[GGA-PBEsol] L12 TaCo3, Nb-on-Co substitution, 1 in 24: lattice parameter a = 3.617 Å, ⟨d⟩ from the doped site to its 12 NNs = 2.624 Å, relative change in volume per atom = 2.511 %